hexagonal trititanium aluminide (P6₃/mmc, hexagonal), +1.2% shear strain between [0001] and [1-100] by DFT (PBEsol) -> lowest zone-centre optic mode frequency (negative when imaginary) 142.2 cm^-1
trigonal ordered CdS₀.₅Se₀.₅ (P3m1, trigonal) by SevenNet-l3i5 (machine-learned potential) -> lowest zone-centre optic mode frequency (negative when imaginary) 38.76 cm^-1
orthorhombic WPbO₅ (Amm2, orthorhombic) by MACE-MPA-0 (machine-learned potential) -> lowest zone-centre optic mode frequency (negative when imaginary) -97.21 cm^-1
monoclinic ordered Mg₀.₅Zn₀.₅O (Cm, monoclinic) by DFT (PBEsol) -> lowest zone-centre optic mode frequency (negative when imaginary) 105.5 cm^-1, mean high-frequency relative permittivity 3.744, polarization-averaged long-wavelength refractive index 1.935
B₂PN, isolated sheet by AM05 -> lowest zone-centre optic mode frequency (negative when imaginary) 85.03 cm^-1
trigonal ordered Ge₀.₈₇₅Sn₀.₁₂₅ (P3m1, trigonal), +1.5% biaxial strain in the (0001) plane by DFT (PBE) -> lowest zone-centre optic mode frequency (negative when imaginary) 39.30 cm^-1
Sn3SeTe2 (P-3m1), +1.2% biaxial strain in the (0001) plane by DFT (PBE) -> lowest zone-centre optic mode frequency (negative when imaginary) -31.56 cm^-1
hexagonal cadmium telluride by DFT (PBE) -> lowest zone-centre optic mode frequency (negative when imaginary) 28.15 cm^-1
monoclinic ordered Ge₀.₂₅Si₀.₇₅ (C2/m, monoclinic), at 3 GPa by Tersoff (force field) -> lowest zone-centre optic mode frequency (negative when imaginary) 142.0 cm^-1
cubic Co₄CdCaO₈ (F4̄3m, cubic) by CHGNet 0.3.0 (machine-learned potential) -> lowest zone-centre optic mode frequency (negative when imaginary) 96.62 cm^-1
tetragonal Al₂GaSbAs₂ (I4̄m2, tetragonal), at 2 GPa by DFT (PBE) -> lowest zone-centre optic mode frequency (negative when imaginary) 64.29 cm^-1
rhombohedral MoSeTe (R3m, rhombohedral), +6.75% shear strain between [1-100] and [11-20] by PBE+D3(BJ) -> lowest zone-centre optic mode frequency (negative when imaginary) 137.5 cm^-1
rhombohedral ordered AlP₀.₅Sb₀.₅ (R3m, rhombohedral) by MACE-MPA-0 (machine-learned potential) -> lowest zone-centre optic mode frequency (negative when imaginary) 75.76 cm^-1
hexagonal Pd₂ThH₂ (P6/mmm, hexagonal) by DFT (r2SCAN) -> lowest zone-centre optic mode frequency (negative when imaginary) 58.82 cm^-1
trigonal AlGaInSb₃ (P3m1, trigonal) by r2SCAN+D3(BJ) -> lowest zone-centre optic mode frequency (negative when imaginary) 26.08 cm^-1
orthorhombic ordered W₀.₅Mo₀.₅Te₂ (Pmmn, orthorhombic), +0.75% uniaxial strain along [001] by rVV10 -> lowest zone-centre optic mode frequency (negative when imaginary) 21.61 cm^-1
trigonal NbZr₃Hf₂N₆ (P3m1, trigonal) by PET-OMAD-S (machine-learned potential) -> lowest zone-centre optic mode frequency (negative when imaginary) 72.94 cm^-1
tetragonal BiTiLa₂O₆ (P4/mmm, tetragonal) by SevenNet-0 (machine-learned potential) -> lowest zone-centre optic mode frequency (negative when imaginary) -269.1 cm^-1
monoclinic FeZr₂Se₂S₂ (Cm, monoclinic) by SevenNet-l3i5+D3(BJ) (machine-learned potential) -> lowest zone-centre optic mode frequency (negative when imaginary) 62.46 cm^-1
rhombohedral ordered MgGe₀.₅Si₀.₅O₃ (R3, rhombohedral) by rigid-ion Morse (force field) -> lowest zone-centre optic mode frequency (negative when imaginary) 200.1 cm^-1
rhombohedral cesium dichloroiodide (R3̄m, rhombohedral), +4.5% shear strain between [0001] and [1-100] by DFT (PBE) -> lowest zone-centre optic mode frequency (negative when imaginary) 33.34 cm^-1
nitratine (NaNO3) (R-3c), -2.4% biaxial strain in the (0001) plane by DFT (PBEsol) -> lowest zone-centre optic mode frequency (negative when imaginary) 55.52 cm^-1, mean high-frequency relative permittivity 2.293, polarization-averaged long-wavelength refractive index 1.514, double refraction (ne − no) -0.231 [observed: unstrained NaNO3 (R-3c): size of the birefringence 0.25 (single crystal, green light, optically negative); unstrained NaNO3 (nitratine, R-3c): refractive index 1.5 (at 589 nm, mean refractive index)]
cubic copper(I) nitride, -3.6% uniaxial strain along [001], other dimensions held by DFT (PBEsol) -> lowest zone-centre optic mode frequency (negative when imaginary) 83.05 cm^-1
monoclinic MoNbS₄ (P2/m, monoclinic) by GFN1-xTB (tight binding) -> lowest zone-centre optic mode frequency (negative when imaginary) -117.1 cm^-1
orthorhombic ordered In₀.₄Al₀.₆P (Imm2, orthorhombic), -1% biaxial strain in the (100) plane by DFT (PBEsol) -> lowest zone-centre optic mode frequency (negative when imaginary) 59.94 cm^-1
Cs3CuF5 (P4/mbm) by MACE-MPA-0 (machine-learned potential) -> lowest zone-centre optic mode frequency (negative when imaginary) -59.07 cm^-1
orthorhombic TiWO₄ (Cmmm, orthorhombic) by PET-OMat-S (machine-learned potential) (remark: doubtful: it relaxed to a cell whose proportions differ from the given one's by over 8%) -> lowest zone-centre optic mode frequency (negative when imaginary) -279.3 cm^-1
cubic Al₂NiLi (Fm3̄m, cubic), at 4 GPa by DFT (LDA) -> lowest zone-centre optic mode frequency (negative when imaginary) 239.7 cm^-1
cubic Mo₂NbAl (Fm3̄m, cubic) by MACE-MPA-0 (machine-learned potential) -> lowest zone-centre optic mode frequency (negative when imaginary) 47.48 cm^-1
rhombohedral SnPbY₂O₆ (R32, rhombohedral) by MACE-MPA-0+D3(BJ) (machine-learned potential) -> lowest zone-centre optic mode frequency (negative when imaginary) -172.4 cm^-1
CsBiZr2O6 (P4/mmm) by SevenNet-l3i5 (machine-learned potential) -> lowest zone-centre optic mode frequency (negative when imaginary) -166.3 cm^-1
hexagonal MoMg₂N₂F (P6̄m2, hexagonal) by PET-MAD-S 1.6 (machine-learned potential) -> lowest zone-centre optic mode frequency (negative when imaginary) 84.20 cm^-1